Calculated properties

1. Ag2InGaS4 in I-4: DFT-r2SCAN Raman shift of the strongest line 279 1/cm, percent area of the most intense Raman band 63, Raman scattering efficiency of the most intense mode 4600 ×10⁻⁹ per cm per sr, spectrally integrated Raman efficiency (all bands) 7400 ×10⁻⁹ per cm per sr, directionally averaged high-frequency permittivity 6.39
2. Sr2ZnN2 in I4/mmm: DFT-r2SCAN Raman shift of the strongest line 670 1/cm, percent area of the most intense Raman band 67, Raman scattering efficiency of the most intense mode 1600 ×10⁻⁹ per cm per sr, spectrally integrated Raman efficiency (all bands) 2400 ×10⁻⁹ per cm per sr, directionally averaged high-frequency permittivity 5.62